Task: estimate the r2SCAN+rVV10 result for Bi1 Sc1 Te3 [P2/m].
Answer: net spin moment 0.00 Bohr magnetons per atom

Q: What does r2SCAN+rVV10 give for Ba3 Cd1 Ga1 [Cmcm]?
A: The net spin moment is 0.00 Bohr magnetons per atom.

Q: What does DFT (r2SCAN) give for scheelite-type lead molybdate?
A: The net spin moment is 0.00 Bohr magnetons per atom.

Q: What does DFT (r2SCAN) give for B1 S4 Th5 [I4/m]?
A: The net spin moment is 0.00 Bohr magnetons per atom.

Q: What does DFT (r2SCAN) give for imiterite (Ag2HgS2)?
A: The net spin moment is 0.00 Bohr magnetons per atom.

Task: estimate the r2SCAN+U result for cobalt pyrovanadate [P2_1/c].
Answer: net spin moment 0.00 Bohr magnetons per atom

Task: estimate the r2SCAN+rVV10 result for Au3 Hg1 I3 [C2/m].
Answer: net spin moment 0.00 Bohr magnetons per atom

Q: What does DFT (r2SCAN) give for M-type lutetium tantalate [C2/c]?
A: The net spin moment is 0.00 Bohr magnetons per atom.

Task: estimate the r2SCAN+rVV10 result for Sb1 Sc4 Te4 [I4/m].
Answer: net spin moment 0.00 Bohr magnetons per atom

Q: What does DFT (PBEsol) give for Ge1 Nb1 Sc1 [P4/nmm]?
A: The net spin moment is 0.00 Bohr magnetons per atom.

Task: estimate the DFT (r2SCAN) result for Sr2BiTaO6 [C2/m].
Answer: net spin moment 0.00 Bohr magnetons per atom

Q: What does DFT (r2SCAN) give for Ir3 Si5 [P2_1/c]?
A: The net spin moment is 0.00 Bohr magnetons per atom.